Relaxed structures from a DFT study of interstitial Zn near the interface of amorphous SiO2 on amorphous InGaZnO4 (model 2)

They can include metastable forms and reference structures, such as a clean host or a free molecule. Learned potentials proposed many of the starting structures, and made any amorphous part.

A periodic cell (Ga20In20O150Si35Zn21), relaxed in r2SCAN:
246
Lattice="11 0 0 0 11 0 0 0 26.7144" pbc="T T T"
O 4.772 3.152 0.014
In 8.4 5.766 0.058
In 0.031 9.03 0.071
Zn 9.04 1.16 0.24
O 7.011 1.442 0.187
O 3.568 9.055 0.181
Zn 10.743 3.519 0.617
O 7.248 3.955 0.555
O 6.696 6.887 0.725
O 6.861 9.48 0.903
Zn 5.939 0.157 1.028
O 9.78 10.55 0.975
Ga 2.572 10.527 1.123
Zn 2.7 7.584 1.28
O 9.778 7.827 1.31
Zn 2.358 2.554 1.746
O 3.986 6.239 1.693
O 4.254 0.06 1.805
O 9.556 2.419 1.781
O 1.469 9.188 1.83
O 1.031 4.09 2.013
O 9.094 5.342 2.062
O 1.644 0.85 2.166
Zn 10.752 6.543 2.319
In 8.541 9.235 2.27
Zn 10.585 0.736 2.44
In 7.916 3.451 2.583
In 5.742 6.672 2.591
O 1.516 6.847 2.947
O 3.531 3.323 2.99
In 2.857 5.252 3.181
O 6.618 2.007 3.331
O 7.492 7.652 3.434
Ga 4.582 10.265 3.473
O 8.954 10.85 3.506
O 6.775 5.089 3.64
Ga 1.65 8.604 3.65
O 3.563 8.754 3.699
O 6.387 10.194 3.741
In 0.082 3.615 3.797
Ga 8.521 6.011 3.802
Zn 4.841 2.388 4.005
O 0.161 1.645 4.232
Zn 1.935 0.848 4.271
Ga 7.379 0.678 4.4
O 9.163 4.11 4.375
O 4.458 6.276 4.425
O 10.1 6.763 4.385
O 3.888 0.625 4.497
O 0.929 10.034 4.62
O 1.573 4.669 5.03
Zn 10.078 0.097 5.14
Zn 6.91 8.691 5.102
Ga 5.754 5.182 5.322
Ga 3.744 7.73 5.463
O 1.83 7.813 5.535
O 8.637 1.388 5.607
O 4.615 3.652 5.569
O 5.047 9.037 5.965
O 8.392 9.571 5.995
Ga 2.797 3.62 6.056
In 0.288 6.375 6.058
O 6.668 6.818 6.131
O 6.184 0.988 6.207
O 2.349 1.819 6.183
In 9.007 3.313 6.368
O 7.045 4.313 6.416
In 4.331 0.075 6.521
Ga 1.11 9.537 6.465
O 10.996 0.027 6.921
O 9.525 5.424 7.09
O 4.015 6.689 7.056
Zn 6.118 2.739 7.202
Zn 7.874 0.493 7.259
Ga 0.874 1.586 7.325
O 10.895 3.139 7.29
Ga 7.719 5.883 7.341
O 2.713 9.893 7.269
O 10.901 8.371 7.437
Zn 5.564 7.803 7.515
Ga 9.096 8.904 7.508
O 2.828 4.087 7.809
O 8.018 2.368 8.051
O 1.127 6.145 8.064
Ga 2.973 5.881 8.307
O 8.222 7.544 8.431
Zn 10.867 4.658 8.548
O 4.449 0.597 8.607
O 8.444 10.24 8.668
Zn 3.395 2.507 8.826
O 5.372 3.093 8.922
O 1.675 1.536 8.978
O 7.045 5.46 9.074
O 5.422 8.755 9.104
Ga 0.695 7.836 9.203
In 3.516 9.738 9.2
O 2.601 7.778 9.604
Ga 8.539 2.708 9.764
Ga 5.568 4.645 9.853
O 3.948 5.595 9.898
Ga 8.655 6.228 9.856
Zn 10.001 10.652 9.856
O 9.981 1.588 9.958
O 9.384 4.411 10.043
O 0.621 9.585 10.018
O 10.459 6.784 10.066
In 7.211 8.999 10.114
Ga 0.669 2.178 10.351
In 5.22 1.247 10.517
O 1.074 3.985 10.715
O 3.687 2.675 10.812
O 7.232 2.045 10.916
Ga 3.592 7.112 11.143
O 3.565 10.675 11.102
O 7.938 7.196 11.278
O 8.901 9.787 11.295
Zn 10.828 5.301 11.441
O 6.224 10.475 11.354
Ga 2.805 4.075 11.514
O 5.809 4.697 11.699
In 1.586 10.252 11.815
O 0.935 1.238 11.867
O 5.24 7.658 11.875
O 2.796 5.832 12.261
In 7.847 0.346 12.396
O 2.727 8.48 12.391
Zn 6.68 3.185 12.491
In 9.42 8.216 12.632
In 4.652 9.549 12.589
In 6.667 6.261 12.754
O 10.714 6.554 12.822
O 9.085 1.759 13.138
O 5.904 1.593 13.223
Zn 1.399 7.289 13.237
O 2.668 3.513 13.3
O 0.265 9.187 13.342
O 7.982 4.193 13.486
In 1.13 2.128 13.715
O 8.395 9.976 13.934
O 1.802 0.131 14.022
O 8.11 7.153 14.002
Si 8.994 3.063 14.071
O 10.569 3.535 14.178
In 3.394 5.162 14.245
O 5.128 10.408 14.349
O 5.252 6.147 14.479
Si 5.268 0.982 14.595
Si 0.802 10.048 14.643
O 3.83 1.647 15.006
O 2.095 6.575 15.103
Si 9.055 10.134 15.395
O 10.556 10.773 15.359
O 8.54 2.612 15.603
Si 8.188 7.394 15.607
O 1.597 2.898 15.691
O 4.058 8.203 15.685
O 1.543 9.071 15.684
Si 5.266 7.139 15.803
O 6.176 1.433 15.87
O 9.202 8.606 15.948
Zn 0.094 4.092 16.013
O 6.679 7.834 16.036
Si 3.104 2.53 16.114
Si 2.51 7.853 16.054
O 3.972 3.962 16.204
O 8.266 0.048 16.444
O 8.649 6.103 16.434
Si 7.67 1.542 16.466
O 4.892 6.211 17.068
Si 9.723 5.321 17.391
Si 4.823 4.662 17.453
O 3.025 1.852 17.554
O 6.297 4.091 17.63
O 2.381 7.598 17.632
O 7.685 2.001 18.021
O 0.673 0.798 18.446
O 8.83 4.367 18.363
O 10.429 6.403 18.388
Si 7.496 3.507 18.574
Si 1.986 1.744 18.781
O 3.968 4.471 18.791
Si 2.6 7.876 19.208
O 1.428 3.188 19.264
O 9.869 9.76 19.377
O 3.06 9.39 19.538
Si 10.842 0.051 19.641
O 3.735 6.902 19.783
O 2.918 1.043 19.899
Si 10.896 6.598 19.921
O 1.232 7.498 19.959
O 7.122 3.561 20.136
Si 3.913 5.356 20.161
O 9.926 1.149 20.429
Si 2.598 10.589 20.532
O 0.164 5.129 20.585
O 0.999 10.51 20.648
Si 1.306 3.979 20.686
O 9.805 7.478 20.737
Si 9.334 9.02 20.764
O 5.308 5.304 20.92
O 2.704 4.729 21.02
O 7.738 9.082 21.083
Si 6.478 4.321 21.412
O 1.06 2.834 21.803
Si 9.406 0.641 21.892
O 7.787 0.571 22.019
O 9.869 10.046 21.958
O 3.233 10.555 21.984
O 7.507 5.25 22.203
O 5.789 3.177 22.309
Si 7.259 10.038 22.332
O 5.669 9.895 22.404
O 10.061 1.602 23.005
Si 4.392 10.603 23.082
Si 0.521 2.285 23.22
O 9.74 5.016 23.403
O 8.74 7.368 23.355
Si 8.315 5.798 23.494
O 4.851 1.07 23.552
Si 5.279 2.608 23.703
O 7.873 9.725 23.806
O 1.412 1.204 24.054
O 3.937 3.37 24.252
O 0.584 3.508 24.258
O 1.024 6.026 24.32
Si 8.885 8.597 24.404
O 3.813 9.844 24.369
Si 10.863 4.915 24.526
O 6.459 2.82 24.799
O 10.343 9.055 24.839
O 7.594 5.528 24.884
O 3.313 7.283 24.896
Si 4.035 8.645 25.412
Si 2.109 6.361 25.469
O 5.634 8.392 25.451
Si 1.222 1.253 25.681
Si 3.467 3.508 25.789
O 8.193 8.085 25.812
O 2.751 4.933 26.019
O 10.275 4.925 26.057
O 10.802 1.835 26.192
O 2.395 2.333 26.3
O 1.547 10.79 26.281
Si 6.379 2.896 26.418
O 1.34 7.157 26.642
Si 6.77 8.246 26.56

A periodic cell (Ga20In20O150Si35Zn21, charge +1, net moment 1 μB), relaxed in r2SCAN:
246
Lattice="11 0 0 0 11 0 0 0 26.7144" pbc="T T T"
In 8.427 5.789 0.081
In 0.02 9.036 0.053
O 3.544 9.069 0.133
Zn 9.049 1.16 0.232
O 7.014 1.452 0.192
O 7.26 3.958 0.541
Zn 10.758 3.511 0.605
O 6.715 6.905 0.72
O 6.829 9.479 0.908
Zn 5.914 0.156 0.971
O 9.771 10.546 0.99
Ga 2.564 10.528 1.089
Zn 2.699 7.582 1.236
O 9.76 7.807 1.284
Zn 2.376 2.553 1.726
O 3.979 6.249 1.693
O 4.248 0.049 1.789
O 9.576 2.416 1.797
O 1.469 9.181 1.808
O 1.043 4.085 2.015
O 9.099 5.335 2.091
O 1.643 0.85 2.153
Zn 10.739 6.553 2.331
In 8.522 9.228 2.255
Zn 10.589 0.725 2.439
In 7.92 3.448 2.575
In 5.751 6.66 2.579
O 3.519 3.317 3.014
O 1.505 6.84 2.955
In 2.853 5.25 3.176
O 6.631 2.019 3.369
O 7.489 7.65 3.449
Ga 4.585 10.268 3.457
O 8.962 10.819 3.534
Ga 1.643 8.601 3.627
O 6.779 5.08 3.653
O 3.55 8.761 3.706
In 0.075 3.599 3.783
Ga 8.518 6 3.826
O 6.384 10.197 3.767
Zn 4.85 2.402 4.021
Zn 1.943 0.825 4.235
O 0.185 1.633 4.26
Ga 7.395 0.672 4.403
O 9.169 4.082 4.403
O 4.469 6.264 4.415
O 10.083 6.761 4.425
O 3.883 0.634 4.478
O 0.938 10.014 4.621
Zn 10.103 0.093 5.145
O 1.554 4.645 5.082
Zn 6.905 8.69 5.111
Ga 5.757 5.165 5.335
Ga 3.741 7.728 5.431
O 8.637 1.341 5.649
O 4.605 3.648 5.615
O 1.813 7.787 5.558
O 5.037 9.031 5.966
Ga 2.789 3.598 6.09
In 0.275 6.342 6.096
O 8.332 9.569 6.1
O 6.685 6.78 6.157
O 6.171 0.992 6.257
O 2.396 1.782 6.267
In 9.026 3.257 6.392
O 7.056 4.264 6.431
In 4.305 0.102 6.503
Ga 1.118 9.472 6.462
O 10.988 10.948 6.933
O 3.999 6.678 7.01
O 9.588 5.329 7.127
Zn 7.844 0.409 7.278
Zn 6.132 2.72 7.273
Ga 7.774 5.833 7.326
O 2.703 9.918 7.271
Ga 0.908 1.466 7.366
O 10.892 2.994 7.359
Zn 5.556 7.783 7.49
O 10.91 8.321 7.493
Ga 9.108 8.882 7.57
O 2.798 4.079 7.865
O 8.025 2.308 8.12
O 1.121 6.127 8.201
Ga 3.006 5.897 8.3
O 8.317 7.443 8.433
O 4.429 0.658 8.611
Zn 0.087 4.475 8.567
O 8.396 10.163 8.771
Zn 3.345 2.494 8.872
O 1.663 1.425 9.056
O 5.409 3.067 9.05
O 7.167 5.338 9.062
O 5.436 8.769 9.063
In 3.55 9.775 9.175
Ga 0.705 7.805 9.264
O 2.619 7.83 9.596
Ga 8.578 2.727 9.793
O 4.178 5.758 9.756
Ga 8.726 6.179 9.823
Ga 5.666 4.671 9.905
Zn 9.883 10.584 9.986
O 9.925 1.524 10.139
O 9.467 4.411 10.085
O 0.502 9.533 10.086
In 7.113 8.959 10.237
Ga 0.655 2.041 10.435
O 10.485 6.912 10.41
In 5.236 1.358 10.491
O 1.039 3.901 10.542
O 3.642 2.691 10.91
Ga 3.747 7.143 11.035
O 7.368 2.171 11.124
O 3.514 10.682 11.082
O 7.993 7.126 11.245
O 6.146 10.615 11.316
Ga 2.636 4.025 11.547
Zn 10.783 5.087 11.485
O 8.779 9.737 11.492
O 5.967 4.777 11.737
O 5.369 7.836 11.773
In 1.585 10.173 11.778
O 0.85 1.135 11.991
O 2.98 5.79 12.115
O 2.781 8.409 12.347
In 7.748 0.438 12.357
In 9.685 7.943 12.363
In 4.574 9.633 12.613
Zn 6.818 3.364 12.726
In 6.744 6.412 12.787
O 10.953 6.163 13.05
Zn 1.666 7.056 13.122
O 0.211 9.121 13.249
O 2.042 3.723 13.287
O 6.114 1.733 13.406
O 8.037 4.544 13.714
In 1.079 1.855 13.909
O 10.349 3.202 13.902
O 8.203 7.516 13.922
In 3.865 4.867 14.019
O 2.014 10.835 13.96
O 8.478 0.142 14.167
O 5.149 10.516 14.313
O 5.388 6.375 14.41
Zn 0.717 4.75 14.552
Si 0.869 9.871 14.562
Si 5.371 1.053 14.695
Si 9.1 3.834 14.721
O 3.949 1.846 15.001
O 2.148 6.286 15.035
O 10.85 10.947 15.248
Si 8.077 7.894 15.503
O 3.872 8.213 15.518
Si 9.246 10.658 15.457
O 1.579 2.937 15.642
O 1.303 8.739 15.613
O 8.3 2.828 15.69
Si 5.232 7.358 15.707
O 9.957 4.87 15.78
O 6.529 8.3 15.809
O 9.128 9.075 15.768
Si 2.418 7.633 15.975
O 6.245 1.234 16.058
Si 3.087 2.647 16.119
O 3.881 4.107 16.285
O 8.371 6.702 16.549
Si 7.682 1.672 16.649
O 8.726 0.448 16.75
O 4.981 6.406 16.991
Si 9.404 5.628 17.157
Si 4.761 4.879 17.449
O 3.022 1.873 17.509
O 6.199 4.218 17.579
O 2.419 7.442 17.565
O 8.688 4.586 18.137
O 10.536 6.335 18.065
O 7.583 2.187 18.176
O 0.667 0.809 18.38
Si 7.389 3.733 18.565
Si 1.971 1.761 18.727
O 3.953 4.716 18.813
Si 2.532 7.903 19.121
O 1.427 3.206 19.203
O 9.847 9.778 19.258
O 2.939 9.447 19.353
Si 10.819 0.063 19.561
Si 10.824 6.577 19.67
O 1.117 7.527 19.782
O 2.893 1.066 19.861
O 3.649 7.05 19.89
O 7.086 3.922 20.115
Si 3.817 5.494 20.235
O 9.9 1.147 20.359
O 0.056 5.129 20.379
O 9.661 7.432 20.418
Si 2.559 10.597 20.449
Si 1.219 4.009 20.602
Si 9.277 8.998 20.611
O 0.962 10.533 20.594
O 2.567 4.82 20.991
O 7.692 9.061 20.983
O 5.145 5.406 21.097
Si 6.408 4.491 21.468
O 0.964 2.887 21.743
Si 9.394 0.599 21.812
O 9.831 9.988 21.833
O 7.774 0.548 21.927
O 3.228 10.483 21.885
Si 7.244 10.021 22.246
O 5.851 3.229 22.296
O 7.424 5.427 22.255
O 5.657 9.875 22.337
O 10.059 1.529 22.947
Si 4.38 10.597 22.994
Si 0.486 2.28 23.164
O 4.833 1.088 23.408
O 9.685 5.001 23.4
O 8.837 7.406 23.361
Si 8.314 5.87 23.521
Si 5.29 2.607 23.653
O 7.86 9.733 23.725
O 1.408 1.225 24.011
O 3.95 3.365 24.22
O 0.529 3.489 24.221
O 0.989 6.015 24.297
O 3.828 9.872 24.316
Si 8.893 8.663 24.382
Si 10.83 4.901 24.507
O 6.452 2.787 24.781
O 3.275 7.313 24.842
O 10.331 9.171 24.834
O 7.6 5.615 24.918
Si 2.091 6.37 25.424
O 5.613 8.387 25.438
Si 4.017 8.664 25.361
Si 1.219 1.269 25.64
Si 3.474 3.52 25.752
O 8.187 8.169 25.79
O 2.76 4.95 25.97
O 10.272 4.913 26.052
O 10.799 1.837 26.179
O 2.392 2.353 26.271
O 1.544 10.811 26.255
Si 6.382 2.902 26.4
Si 6.76 8.259 26.538
O 1.329 7.159 26.613
O 4.773 3.171 26.707

A periodic cell (Ga20In20O150Si35Zn21, charge +1, net moment 1 μB), relaxed in r2SCAN:
246
Lattice="11 0 0 0 11 0 0 0 26.7144" pbc="T T T"
O 4.775 3.177 0.001
In 8.424 5.783 0.073
In 0.023 9.047 0.057
O 3.554 9.076 0.134
Zn 9.053 1.175 0.241
O 7.016 1.454 0.21
O 7.264 3.958 0.545
Zn 10.766 3.523 0.612
O 6.715 6.902 0.711
O 6.838 9.478 0.906
Zn 5.916 0.149 0.971
O 9.775 10.562 0.997
Ga 2.572 10.532 1.088
Zn 2.703 7.586 1.233
O 9.768 7.831 1.294
Zn 2.386 2.562 1.73
O 3.982 6.253 1.69
O 4.251 0.059 1.792
O 9.587 2.43 1.809
O 1.477 9.188 1.808
O 1.053 4.09 2.023
O 1.646 0.858 2.148
O 9.1 5.35 2.084
Zn 10.74 6.569 2.333
In 8.53 9.251 2.263
Zn 10.592 0.739 2.447
In 7.929 3.463 2.587
In 5.756 6.671 2.571
O 3.519 3.324 3.031
O 1.511 6.847 2.954
In 2.856 5.259 3.177
O 6.636 2.05 3.397
O 7.49 7.671 3.438
Ga 4.594 10.284 3.463
O 8.965 10.849 3.544
Ga 1.647 8.605 3.625
O 6.785 5.1 3.652
O 3.556 8.777 3.704
In 0.083 3.604 3.791
Ga 8.522 6.019 3.822
O 6.394 10.228 3.767
Zn 4.854 2.424 4.04
Zn 1.955 0.814 4.207
O 0.215 1.641 4.282
Ga 7.4 0.704 4.431
O 9.18 4.099 4.404
O 4.474 6.281 4.406
O 10.087 6.793 4.406
O 3.884 0.649 4.483
O 0.946 10.018 4.619
O 1.554 4.654 5.097
Zn 6.918 8.717 5.097
Zn 10.102 0.11 5.153
Ga 5.761 5.193 5.336
Ga 3.752 7.748 5.42
O 4.599 3.681 5.639
O 1.822 7.791 5.563
O 8.656 1.383 5.671
O 5.039 9.061 5.959
Ga 2.794 3.625 6.103
In 0.24 6.364 6.103
O 6.703 6.817 6.134
O 8.34 9.593 6.096
O 6.183 1.01 6.261
O 2.456 1.803 6.325
In 9.051 3.31 6.425
O 7.052 4.29 6.421
In 4.308 0.125 6.511
Ga 1.125 9.464 6.458
O 10.995 10.94 6.931
O 4.05 6.685 6.988
O 9.567 5.364 7.081
Zn 7.867 0.452 7.298
Zn 6.156 2.746 7.269
O 10.935 2.989 7.344
Ga 7.781 5.867 7.31
O 2.701 9.932 7.28
Ga 0.928 1.44 7.351
Zn 5.595 7.82 7.469
O 10.899 8.327 7.487
Ga 9.099 8.895 7.57
O 2.725 4.133 7.906
O 8.039 2.35 8.14
O 1.151 6.177 8.17
Ga 3.044 6.023 8.318
Zn 0.671 4.31 8.487
O 8.314 7.465 8.457
O 4.442 0.647 8.623
O 8.395 10.181 8.77
Zn 3.371 2.485 8.862
O 5.385 3.076 9.027
O 7.159 5.353 9.03
O 1.663 1.456 9.053
O 5.436 8.755 9.068
In 3.559 9.764 9.177
Ga 0.683 7.796 9.263
O 2.628 7.8 9.579
Ga 8.57 2.741 9.833
O 4.198 5.763 9.76
Ga 8.726 6.14 9.832
Ga 5.681 4.671 9.892
Zn 9.881 10.574 9.994
O 9.911 1.514 10.146
O 0.51 9.526 10.08
In 7.128 8.934 10.227
O 9.298 4.397 10.337
Ga 0.637 2.017 10.442
O 10.482 6.893 10.409
In 5.244 1.343 10.499
O 1.031 3.892 10.508
O 3.64 2.675 10.906
O 7.329 2.116 11.117
Ga 3.755 7.127 11.052
O 3.507 10.662 11.084
O 7.984 7.121 11.242
O 6.138 10.576 11.321
Ga 2.632 4.005 11.544
Zn 10.732 5.042 11.501
O 8.787 9.723 11.491
O 5.972 4.752 11.726
O 5.364 7.811 11.795
In 1.582 10.156 11.785
O 0.846 1.118 11.994
O 2.973 5.767 12.109
O 2.774 8.387 12.339
In 7.733 0.402 12.368
In 9.683 7.918 12.355
In 4.575 9.613 12.615
Zn 6.825 3.339 12.712
In 6.751 6.381 12.787
O 10.953 6.138 13.053
Zn 1.656 7.035 13.112
O 0.205 9.102 13.247
O 2.008 3.704 13.266
O 6.113 1.715 13.414
O 8.017 4.516 13.734
In 1.065 1.839 13.915
O 10.331 3.173 13.907
O 8.21 7.485 13.923
In 3.846 4.854 14.024
O 2 10.821 13.964
O 8.46 0.103 14.178
O 5.133 10.502 14.318
O 5.391 6.34 14.412
Zn 0.698 4.738 14.542
Si 0.857 9.852 14.564
Si 5.364 1.037 14.7
Si 9.086 3.806 14.732
O 3.943 1.836 14.999
O 2.146 6.267 15.031
O 10.836 10.923 15.254
Si 8.077 7.864 15.504
O 3.873 8.189 15.506
Si 9.234 10.627 15.468
O 1.578 2.934 15.636
O 1.302 8.719 15.609
O 8.299 2.797 15.706
Si 5.233 7.333 15.701
O 9.95 4.846 15.783
O 6.529 8.276 15.798
O 9.128 9.044 15.778
Si 2.419 7.614 15.969
O 6.233 1.214 16.068
Si 3.084 2.638 16.119
O 3.879 4.095 16.292
O 8.361 6.673 16.554
Si 7.67 1.644 16.662
O 8.709 0.415 16.761
O 4.981 6.392 16.993
Si 9.4 5.605 17.162
O 3.014 1.859 17.505
Si 4.767 4.863 17.451
O 6.207 4.203 17.568
O 2.421 7.43 17.559
O 8.694 4.558 18.145
O 10.53 6.32 18.065
O 7.572 2.164 18.188
O 0.663 0.799 18.38
Si 7.386 3.714 18.566
Si 1.968 1.75 18.727
O 3.973 4.697 18.822
Si 2.534 7.89 19.116
O 1.428 3.197 19.203
O 9.844 9.77 19.262
O 2.941 9.434 19.351
Si 10.819 0.053 19.564
Si 10.823 6.566 19.67
O 1.118 7.514 19.775
O 2.892 1.054 19.858
O 3.652 7.037 19.882
O 7.072 3.916 20.113
Si 3.821 5.483 20.238
O 9.904 1.14 20.363
O 0.056 5.119 20.38
O 9.664 7.424 20.421
Si 2.56 10.585 20.446
Si 1.22 4.001 20.602
Si 9.278 8.99 20.616
O 0.963 10.519 20.592
O 2.568 4.812 20.988
O 7.694 9.054 20.988
O 5.142 5.404 21.113
Si 6.411 4.491 21.471
O 0.966 2.879 21.743
Si 9.398 0.593 21.816
O 9.834 9.98 21.837
O 7.778 0.543 21.93
O 3.23 10.475 21.882
O 7.437 5.43 22.243
Si 7.245 10.016 22.249
O 5.865 3.231 22.309
O 5.659 9.874 22.34
O 10.063 1.524 22.951
Si 4.38 10.597 22.992
Si 0.489 2.277 23.166
O 4.83 1.09 23.403
O 9.693 5.002 23.397
O 8.848 7.406 23.36
Si 8.321 5.87 23.515
Si 5.294 2.605 23.659
O 7.861 9.728 23.729
O 1.411 1.226 24.017
O 3.957 3.367 24.226
O 0.534 3.49 24.22
O 0.996 6.016 24.297
O 3.829 9.874 24.317
Si 8.9 8.663 24.383
Si 10.836 4.902 24.506
O 6.453 2.775 24.793
O 3.283 7.315 24.846
O 10.335 9.178 24.836
O 7.601 5.61 24.908
Si 2.095 6.374 25.426
O 5.621 8.395 25.436
Si 4.024 8.668 25.361
Si 1.222 1.275 25.646
Si 3.478 3.525 25.757
O 8.195 8.161 25.789
O 2.763 4.954 25.973
O 10.275 4.915 26.05
O 10.803 1.847 26.186
O 2.396 2.356 26.276
O 1.546 10.815 26.258
Si 6.383 2.901 26.41
Si 6.768 8.26 26.536
O 1.332 7.165 26.612

A periodic cell (Ga20In20O150Si35Zn21, charge +2), relaxed in r2SCAN:
246
Lattice="11 0 0 0 11 0 0 0 26.7144" pbc="T T T"
In 10.973 9.034 0.041
In 8.402 5.846 0.118
Zn 9.013 1.171 0.233
O 6.978 1.497 0.167
O 3.501 9.059 0.153
Zn 10.722 3.534 0.606
O 7.234 3.993 0.556
O 6.684 6.942 0.748
Zn 5.861 0.203 0.927
O 6.751 9.509 0.911
O 9.719 10.54 0.977
Ga 2.524 10.516 1.093
Zn 2.659 7.561 1.234
O 9.704 7.784 1.265
Zn 2.362 2.538 1.706
O 3.935 6.226 1.701
O 4.209 0.067 1.782
O 9.566 2.42 1.837
O 1.424 9.174 1.823
O 1.028 4.074 2.018
O 9.075 5.332 2.127
O 1.601 0.844 2.164
In 8.461 9.216 2.227
Zn 10.698 6.56 2.342
Zn 10.559 0.697 2.43
In 7.888 3.451 2.573
In 5.711 6.631 2.584
O 3.483 3.284 3.029
O 1.465 6.82 2.967
In 2.811 5.219 3.176
O 6.613 2.007 3.374
Ga 4.562 10.257 3.431
O 7.453 7.63 3.453
O 8.954 10.787 3.52
Ga 1.628 8.581 3.63
O 6.756 5.058 3.67
O 3.535 8.747 3.71
In 0.037 3.546 3.752
O 6.357 10.183 3.763
Ga 8.488 5.991 3.853
Zn 4.825 2.375 4.018
Zn 1.925 0.801 4.218
O 0.175 1.605 4.316
Ga 7.396 0.644 4.362
O 9.159 4.063 4.428
O 4.441 6.225 4.421
O 3.855 0.606 4.484
O 10.046 6.758 4.465
O 0.913 9.985 4.646
Zn 10.099 0.04 5.146
O 1.529 4.591 5.112
Zn 6.865 8.663 5.085
Ga 5.734 5.123 5.343
Ga 3.729 7.686 5.436
O 8.623 1.285 5.637
O 4.59 3.607 5.631
O 1.809 7.748 5.554
O 5.033 8.979 5.973
Ga 2.781 3.567 6.129
In 0.286 6.279 6.071
O 8.326 9.5 6.057
O 6.677 6.701 6.174
O 6.155 0.928 6.286
O 2.407 1.744 6.338
In 9.025 3.199 6.379
O 7.044 4.187 6.441
In 4.279 0.051 6.497
Ga 1.106 9.417 6.468
O 4.006 6.626 7.02
O 10.971 10.889 6.992
Zn 7.841 0.325 7.236
O 9.574 5.284 7.181
Zn 6.123 2.65 7.263
O 2.697 9.835 7.276
Ga 0.897 1.421 7.381
O 10.857 2.928 7.414
Ga 7.735 5.731 7.352
Zn 5.562 7.733 7.486
O 10.904 8.245 7.481
Ga 9.09 8.758 7.496
O 2.832 4.022 7.922
O 8.062 2.216 8.116
O 1.162 6.056 8.169
Ga 3.062 5.851 8.349
O 8.254 7.383 8.429
Zn 0.076 4.458 8.539
O 4.358 0.591 8.607
O 8.474 10.097 8.704
Zn 3.313 2.396 8.889
O 1.565 1.383 9.118
O 5.475 2.962 9.068
O 7.229 5.177 9.132
O 5.469 8.719 9.068
Ga 0.779 7.709 9.22
In 3.552 9.66 9.167
O 2.69 7.672 9.607
Zn 10.12 10.444 9.678
Ga 8.578 2.722 9.754
O 4.271 5.697 9.796
Ga 8.8 6.103 9.776
Ga 5.689 4.541 9.977
O 0.747 9.492 9.991
O 9.547 4.323 10.095
In 7.216 8.86 10.159
O 9.803 1.369 10.332
O 10.525 6.85 10.312
In 5.282 1.236 10.433
Ga 0.581 1.959 10.521
O 1.035 3.786 10.715
O 3.72 2.632 10.884
O 7.378 2.206 11.143
Ga 3.832 7.058 11.105
O 3.66 10.604 11.082
O 8.061 7.051 11.181
O 6.409 10.607 11.24
O 9.044 9.564 11.3
Ga 2.661 3.902 11.582
Zn 10.764 4.986 11.584
O 5.474 7.807 11.817
In 1.713 10.109 11.789
In 8.288 0.399 11.886
O 5.908 4.677 11.874
O 0.885 1.063 12.059
O 3.159 5.631 12.216
In 9.851 7.849 12.283
O 2.909 8.318 12.36
In 4.76 9.639 12.611
Zn 7.131 3.304 12.711
In 6.863 6.377 12.732
O 0.066 6.216 12.959
Zn 1.85 6.904 13.212
O 0.321 9.109 13.226
O 2.516 3.477 13.395
O 8.323 4.645 13.456
In 4.391 4.391 13.714
O 8.684 0.771 13.817
O 5.642 2.683 13.806
O 8.326 7.468 13.81
O 2.19 10.772 13.926
O 5.468 10.979 13.947
In 1.244 1.82 13.956
O 10.626 3.422 13.998
O 5.45 6.086 14.334
Si 0.972 9.885 14.512
Si 5.35 1.349 14.748
Si 9.268 4.048 14.65
O 10.941 0.07 15.017
Zn 0.931 4.698 14.999
Si 9.291 0.016 15.091
O 1.959 6.333 15.198
O 3.826 1.617 15.285
Si 8.092 8.089 15.287
O 8.882 9.475 15.256
O 3.884 8.039 15.357
O 8.279 3.125 15.528
Si 5.248 7.184 15.544
O 6.475 8.226 15.464
O 1.364 8.866 15.686
O 1.577 2.943 15.752
O 9.94 5.097 15.796
O 6.352 1.425 16.028
Si 2.416 7.678 16.016
O 3.984 4.087 16.136
Si 3.09 2.678 16.248
O 8.889 0.752 16.452
Si 7.805 1.935 16.528
O 8.613 7.19 16.511
O 5.178 6.33 16.905
Si 9.359 5.908 17.138
Si 4.695 4.88 17.423
O 2.592 7.614 17.601
O 3.041 2.116 17.724
O 5.94 4.036 17.922
O 8.341 5.008 17.979
O 7.86 2.414 18.06
O 10.536 6.363 18.135
O 0.668 0.898 18.419
Si 7.395 3.857 18.605
O 3.619 4.972 18.598
Si 1.917 1.884 18.856
Si 2.591 8.025 19.178
O 1.297 3.303 19.294
O 9.793 9.882 19.257
O 2.991 9.566 19.436
Si 10.795 0.138 19.581
Si 10.845 6.689 19.72
O 1.134 7.648 19.741
O 2.813 1.185 20.004
O 3.655 7.143 19.996
Si 3.783 5.547 20.127
O 7.365 3.9 20.203
O 9.894 1.233 20.386
O 9.671 7.543 20.44
O 0.091 5.286 20.502
Si 2.521 10.682 20.531
Si 9.241 9.095 20.616
O 0.923 10.556 20.6
Si 1.208 4.12 20.693
O 5.24 5.282 20.694
O 2.627 4.847 21
O 7.655 9.139 20.98
Si 6.443 4.494 21.409
Si 9.353 0.681 21.826
O 0.945 3.005 21.832
O 9.79 10.072 21.844
O 7.731 0.623 21.928
O 3.154 10.552 21.98
Si 7.199 10.093 22.245
O 5.79 3.293 22.262
O 7.276 5.516 22.304
O 5.61 9.944 22.334
O 10.012 1.6 22.972
Si 4.353 10.661 23.037
Si 0.436 2.344 23.213
O 4.827 1.149 23.436
O 9.578 5.033 23.433
O 8.758 7.452 23.373
Si 5.263 2.679 23.64
Si 8.216 5.926 23.553
O 7.814 9.797 23.725
O 1.365 1.278 24.034
O 3.914 3.419 24.211
O 0.441 3.529 24.294
O 0.902 6.054 24.293
Si 8.834 8.716 24.385
O 3.833 9.941 24.377
Si 10.739 4.947 24.529
O 6.429 2.879 24.765
O 3.189 7.368 24.811
O 10.284 9.201 24.828
O 7.532 5.688 24.967
Si 2.025 6.404 25.403
O 5.552 8.356 25.442
Si 3.967 8.683 25.368
Si 1.192 1.293 25.662
Si 3.438 3.566 25.744
O 8.132 8.244 25.803
O 2.708 4.991 25.949
O 10.215 4.959 26.088
O 10.773 1.848 26.221
O 2.369 2.384 26.282
O 1.516 10.828 26.261
Si 6.354 2.961 26.386
Si 6.701 8.284 26.542
O 1.278 7.18 26.612
O 4.744 3.225 26.696
